{"formula": "4H-CSi", "case": "ruthenium interstitial, 4H polytype, charge +1, spin 1/2, about Cs symmetry, nucleus: C with 4 Si at 1.86 to 1.98 Å and 1 Ru at 2.35 Å, 2.35 Å from the atom with the most spin", "xc": "DD-PBE0 on HSE06 geometries", "remark": "rough, as it's sensitive to the k-mesh", "isotropic ¹³C hyperfine coupling a [MHz]": 25.4, "axial ¹³C hyperfine coupling b (A∥ = a + 2b) [MHz]": 5.46}